cubic (NH4)2SiF6: calculated and measured properties

### Formation energy
| source | value | notes |
|---|---|---|
| rev-vdW-DF2 | -1.645 eV/atom | calculated |
| lab | -2681.7 kJ/mol, or -1.6349 eV/atom | formation enthalpy, 298 K |
| lab | -629.7 kcal/mol, or -1.606 eV/atom | formation enthalpy, 298 K |
| lab | -2687 kJ/mol, or -1.638 eV/atom | formation enthalpy, cubic |

### Density
| source | value | notes |
|---|---|---|
| rev-vdW-DF2 | 2.16 g/cm³ | calculated |
| lab | 2.01 g/cm³ | - |
| lab | 2.004 g/cm³ | cryptohalite |